First-principles data

second intermediate in the aqueous cleavage of the Ge-H bond of GeH3-H by OH⁻ with N(CH3)4⁺, 3 further explicit waters, etchant at 1 mol/L, its parts already together, associative path; at this point: with the bond broken and a new group on the center by B3LYP-D4/C-PCM → Ge-H distance (bond to the leaving group) 3.636 Å, Ge-O distance (new bond) 1.815 Å, angle between the new bond and the bond to the leaving group 38 degrees
Re transport along the (11-22)/[1-100] symmetric tilt grain boundary in hexagonal close-packed Ru by DFT-r2SCAN (remark: this method missed its lab check) → segregation energy from its most stable site in bulk Ru (negative if bound) -0.05 eV
the reaction Ti(C6H6)2* → Ti(cyclo[CCHCHCHCHCH])(C6H6)* + H* on Si-terminated C54-TiSi2(111) precovered with 13.2 H per nm², 1.82 nm² cell by r2SCAN+rVV10//rev-vdW-DF2 (remark: the same calculation in rev-vdW-DF2 missed its lab check on clean surfaces' barriers; the surface itself rearranges; the layer rearranges into a lower form than its reference; the layer has a lower arrangement that the search missed; counts from the reactant's rearranged layer; the search may have missed a lower arrangement of the layer; may include a further rebuilding of the surface) → activation barrier from the adsorbed reactant 1.02 eV
wurtzite AlN (P63mc), Ca on Al's site next to a vacancy of N, charge +1, spin 1/2, about Cs symmetry, nucleus: Al with 4 N at 1.85 to 1.91 Å, 2.94 Å from the atom with the most spin, mean of 2 alike by DD-PBE0 on HSE06 geometries (remark: the isotropic part lacks core polarization) → isotropic ²⁷Al hyperfine coupling a 9.58 MHz, axial ²⁷Al hyperfine coupling b (A∥ = a + 2b) 0.79 MHz